r2SCAN on HSE06 geometries predicts that interstitial Ru (Ru_i) in Si (charge 0, spin 1, about Td symmetry, nucleus: Si with 4 Si at 2.35 to 2.36 Å, 5.93 Å from the atom with the most spin, mean of 12 alike) (remark: the isotropic part lacks core polarization) has a ²⁹Si Fermi contact term of -2.91 MHz and an anisotropic ²⁹Si hyperfine constant b (A∥ = a + 2b) of -0.38 MHz.